We ran DFT-PBE on intermetallic BaRh (P6_3/mmc, hexagonal) and found that its V/N is 30.5 Å³ per atom.

We ran HSE06 defect energies in mass action on WS2 grown in a hydrogen ambient (10^−3.5 bar, 600 °C, anion share 0.3) with Ta at a doping level of 10^19.3 cm⁻³ and given a post-growth anneal at 425 °C (remark: hydrogen from H2 or its compound with the anion, whichever gives it the lower chemical potential; an upper limit) and found that its log₁₀(compensating charge density/cm⁻³) is 12.

We ran DFT (r2SCAN) on ScHfV2Si2 (scandium hafnium vanadium silicide) (I4mm, tetragonal) and found that its E_form is -0.68 eV atom⁻¹.

When hydrogen at 500 °C in tungsten with 30 vacancies per million lattice sites is calculated with VASP (PBEsol), the hopping barrier is 0.151 eV, the binding energy to the trap is 1.34 eV, the log10 of the effective diffusion coefficient in m² s⁻¹ is -12.90 and the log10 of the effective Sieverts' constant in mol m⁻³ Pa^−0.5 is -1.06.

We ran r2SCAN+rVV10 on half-Heusler LiCdAs (F-43m, cubic) and found that its crystal density is 5.29 g cm⁻³, its ΔE vs. competing phases is -74 meV atom⁻¹ and its cohesive energy per atom is 2.58 eV atom⁻¹.

We ran DFT (r2SCAN) on the (211) B2 LaAg surface and found that its E_vac − EF is 2.84 eV.

We ran DFT (r2SCAN) on CaAlSiH (P3m1, trigonal) and found that its total magnetic moment per atom is 0.00 μ_B/atom.

When the HS–Si–O–Si–H surface dimer is calculated with Quantum ESPRESSO (PBE, equivalent core), the Si 2p core-level shift of the right atom is 1.06 eV.